Simulation summary

amorphous oxide with a metal composition of In:Ga:Zn = 1:3:2, O atom (neighbours Ga at 1.82 Å (which has 4 O), Ga at 1.91 Å (6 O), Zn at 2.00 Å (5 O)), defect-free, quenched sample 1, 1 eV broadening, energy scale calibrated to ZnO's measured peak by r2SCAN with half a core hole (remark: such values missed their lab check; a learned potential made the glass) → O K-edge absorption onset at a cross section of 0.25 Mb 532.54 eV, O K-edge XAS centroid (528–548 eV) 539.29 eV, location of the 1st of 3 maxima in the O K-edge absorption cross-section 535.5 eV, position of the 2nd of 3 oxygen K-edge absorption peaks 542.0 eV, O K-edge photoabsorption peak location (no. 3 of 3) 547.3 eV
Al-terminated C15 Al2Sc(111) with a flat, clean surface, cut with its top layer 1.64 Å above the next (Sc) layer, primitive surface cell by r2SCAN + Boltzmann transport (remark: this method missed its lab check on pure metals) → 1 - p (0 for a specular surface) 0.507, one surface's contribution to (ρ − ρ_0)d in a thick film 13.37 μΩ cm nm, diffuse scattering fraction 1 - p before relaxation (0 for specular scattering) 0.503, resistivity increase due to surface scattering times film thickness, per surface, for thick films with specularity set to zero 26.39 μΩ cm nm
NiF2(110) surface, reaction Ni* + F* + Hacac(g) → Ni(acac)* + HF(g) at a top Ni atom (originally bonded to 5 F), 1.20 nm² cell by RPBE//r2SCAN+rVV10 (remark: not checked against measurements) → energy of reaction for ligand uptake 0.20 eV
zinc-blende CdS (F-43m), Ga on Cd's site by DFT-r2SCAN → Bader charge of the Ga atom in charge state +1 1.35 e
ordered inverse spinel dizinc stannate (No. 91), zinc-site lead (PbZn), on the 4c site with 4 O neighbours at a mean 1.99 Å, with the pure elements as reservoirs by r2SCAN with HSE06 band edges (remark: not checked against measurements) → defect formation energy E^f for a mid-gap Fermi level 1.59 eV, equilibrium charge state for a mid-gap Fermi level 1 e
neutral Ba atom interacting with a neutral W atom in vacuum, lowest electronic state found by scalar-relativistic r2SCAN → ε_HOMO(R = 0.9 Å) -4.61 eV, ε_HOMO(R = 1 Å) -4.48 eV, ε_HOMO(R = 1.1 Å) -4.49 eV, ε_HOMO(R = 1.2 Å) -4.17 eV, ε_HOMO(R = 1.3 Å) -4.49 eV, ε_HOMO(R = 1.4 Å) -3.57 eV
ZnInGaO4 (R3m), Cd on Ga's site by DFT-HSE06 (remark: the host's gap may be too narrow; not checked against measurements) → (0/-) acceptor level above the valence band 0.83 eV, (0/-) acceptor level below the conduction band 2.20 eV
am-Al2O3 with a surface F concentration of 7.2 at./nm², C atom (in CH3; bonded to 3 H, and to Al of the surface) of reacted GaMe3 (split into C2H6Ga (on F) and CH3 (on Al)), coverage 0.90 per nm² by HSE06 ΔSCF on r2SCAN+rVV10 geometries (remark: not checked against measurements; one small patch, and a learned potential made the glass; the surface is metastable, as it has a lower form; other products may be lower) → E_B(C 1s) − E_B(C 1s, C bonded to 3 H and Ga in gas-phase GaMe3) 0.29 eV
the gas-phase dissociation SiBr2I2⁺ (rearranged) → SiBr2I + I⁺ by ωB97M-V//ωB97X-D3(BJ) (remark: not checked against measurements) → ΔE of dissociation at 0 K 3.87 eV
the reaction C2H5* → CH3* + CH2* on Al/Sc-terminated Al3Sc(111) by r2SCAN+rVV10//rev-vdW-DF2 (remark: the same calculation in rev-vdW-DF2 missed its lab check) → E_a from the adsorbed reactant 1.92 eV
indium(III) phosphide, vacancy on the phosphorus sublattice (VP), in its lowest form at each charge by DD-r2SCAN → relaxation volume for q = -1, E_F at the VBM -24.9 Å³, defect relaxation volume in charge state -1 at E_F = E_CBM -38.9 Å³, lower bound over defect orientations of the formation energy change per unit tensile biaxial strain in the (001) plane, charge -1, Fermi level at VBM 18 meV/%, max. slope of formation energy vs. (001) biaxial tensile strain across orientational variants of the defect, q = -1, E_F = VBM 264 meV/%, minimum ∂E_form/∂ε over orientations, uniaxial tension along [110] with lateral relaxation, charge state -1, Fermi level at E_v 9 meV/%, max ∂E_form/∂ε for [110] uniaxial stress, tension positive, maximum taken over orientations, charge state q = -1, ε_F = VBM 131 meV/%
bare W(110), Cl atom (bonded to 3 W of the surface) of reacted HCl (split into Cl (on W) and H (on W)), coverage 0.88 per nm² by RPBE ΔSCF on r2SCAN+rVV10 geometries (remark: its lab check passed, but had no case like this; other products may be lower) → E_B(Cl 2p3/2) (E_F = 0, calibrated to one experimental line) 199.63 eV
gas-phase oxidative addition Rh(EtCp)(CO) + HCl → RhH(EtCp)Cl(CO) by ωB97M-V//ωB97X-D3(BJ) (remark: this method missed its lab check on transition metals' reaction enthalpies) → ΔH_r(T = 298 K) -165.0 kJ/mol, reaction free energy ΔG at 100 °C and 1 bar -106.1 kJ/mol, reaction free energy ΔG at 200 °C and 1 bar -90.0 kJ/mol, reaction free energy ΔG at 300 °C and 1 bar -73.8 kJ/mol, reaction free energy ΔG at 400 °C and 1 bar -57.7 kJ/mol
m-hafnium dioxide, hafnium-site gold (AuHf), charge +2, spin 1/2, about C1 symmetry by r2SCAN on HSE06 geometries → summed spin population Σρ(Au) 0.00 electrons, summed spin population Σρ(Hf) -0.03 electrons, summed spin population Σρ(O) 1.04 electrons
Mg:Hf0.5Zr0.5O2 in the antipolar Pbca phase, 3.12 cation% Mg, with compensating V_O on 1.56% of O sites, clamped to the polar phase's (111) plane at +2% biaxial strain, in its own lowest orientation, one quasi-random Zr16Hf15MgO63 cell by r2SCAN+rVV10 (remark: not checked against measurements) → shortest edge length of the pseudo-cubic unit cell 5.068 angstrom, median of the three pseudocubic lattice parameters 5.110 angstrom, longest edge of the pseudocubic cell 5.288 angstrom
MgNi2Sn (No. 225) by RPBE (remark: not checked against measurements) → (ħω_p)² 38.0 eV²
amorphous oxide with a metal composition of In:Ga:Zn = 10:1:1, O atom (bonded to 4 In; 3.40 Å from the defect) at an O vacancy (charge 0; the missing O was bonded to 2 In and 1 Ga; nearest metals Ga at 1.8 Å, In at 2.1 Å, In at 2.6 Å, In at 3.1 Å and In at 3.2 Å) by LAK on r2SCAN geometries (remark: such values missed their lab check; a learned potential made the glass; it may ionize in a larger cell) → ¹⁷O quadrupole coupling C_Q (eQV_zz/h) 2.95 MHz
amorphous In-Ga-Zn oxide (In:Ga:Zn = 5:1:6), In atom (bonded to 5 O; to 6 O without the defect; 2.49 Å from the defect) at an O vacancy holding one H (charge -1; as H on metal; the missing O was bonded to 2 In and 2 Zn; nearest metals In at 1.6 Å, In at 1.9 Å, In at 2.5 Å, Zn at 2.5 Å and Zn at 2.8 Å) by DFT-r2SCAN (remark: not checked against measurements; a learned potential made the glass; it may ionize in a larger cell; metals trap two of the electrons, and in HSE06 such forms are almost never as stable as charge +1; includes a lasting rearrangement of the glass; without the cell's charged background, about 0.2 eV higher per unit of positive charge; with the core hole its sign may differ) → initial-state ΔBE(In 1s) vs. the In mean in the defect-free film -0.03 eV, initial-state contribution to the In 1s binding energy shift, referenced to the same atom with no defect present 0.20 eV
4H-SiC (P63mc), vacancy of C next to interstitial H, 4H polytype, charge +3, C1 but nearly Cs symmetry by HSE06 at r2SCAN's lattice → shortest H–Si bond length at the defect 1.745 angstrom
the reaction 3 CoSi(s) + CoCp(CO)2(g) → 2 Co2Si(s) + SiO2(s) + 23/4 C(s) + 5/4 CH4(g) by optB88-vdW//rev-vdW-DF2 (remark: this method missed its lab check, putting depositions too far uphill) → ΔE_elec of reaction -7.50 eV, reaction free energy at 200 °C with each gas at 1 bar -7.05 eV, reaction free energy at 300 °C with each gas at 1 bar -6.96 eV, reaction free energy at 400 °C with each gas at 1 bar -6.86 eV
gas-phase negative ion formation via e⁻ + CH3CHF → CH3CF⁻ + H, parent molecule: 1-fluoroethyl radical by PBE0-D3(BJ)//ωB97X-D3(BJ) (remark: not checked against measurements) → 0 K thermochemical limit for the reaction 3.54 eV
the gas-phase ligand exchange CuI + SiH2Cl2 → CuCl + SiH2ClI by ωB97X-D3(BJ) → ΔS_r(T = 298 K, P = 1 bar) 7.2 J/(mol K), ZPE correction to ΔH_rxn -1.4 kJ/mol
polar orthorhombic ZrO2 (space group 29) with a cation-site Ce fraction of 6.25%, (111) film at +1% biaxial strain, one quasi-random Zr30Ce2O64 cell, single domain, axis 1 the long one and 3 along the polarization as counted from fluorite by DFT-r2SCAN (remark: not checked against measurements) → C44 80 GPa, C55 69 GPa, C66 105 GPa
neutral K atom interacting with a neutral Hg atom in vacuum, lowest electronic state found, positive if the Hg end is positive by scalar-relativistic r2SCAN → dipole moment μ at an interatomic distance of 1.3 Å -5.17 D, dipole moment μ at an interatomic distance of 1.4 Å -5.71 D, dipole moment μ at an interatomic distance of 1.5 Å -6.06 D, dipole moment μ at an interatomic distance of 1.6 Å -6.29 D, dipole moment μ at an interatomic distance of 1.8 Å -6.52 D, dipole moment μ at an interatomic distance of 2 Å -6.64 D